DFT results

Task: estimate the r2SCAN+rVV10 result for a Ta atom (in C10H29N5Ta; bonded to 5 N, and to N of the surface) of reacted Ta(NMe2)5 (split into C8H23N4Ta (on N and Si), H (on N) and C2H6N (on Si)) on clean β-Si3N4(0001) slab (coverage 0.67 per nm²) (remark: the surface is metastable, as it has a lower form; other products may be lower).
Answer: length of the shortest tantalum–nitrogen bond 1.99 Å, longest Ta-N bond distance 2.58 Å, adsorbate–substrate bond distance d(Ta–N) 2.55 Å and perpendicular height above the outermost heavy atom of the adsorbate-free substrate 2.0 Å